Simulation summary

HfVNbN3 (I4mm) by PBE+rVV10L -> average DOS within approximately ±0.2 eV of the Fermi level 0.546 states/eV per atom
Mo₂RhPt (#99) by PBEsol -> stiffness matrix element C13 219.0 GPa, stiffness matrix element C33 417.6 GPa, stiffness matrix element C44 104.7 GPa, direction-averaged ωp 5.867 eV, bare in-plane plasma frequency ωp,ab 6.516 eV, ħω_p,c 4.283 eV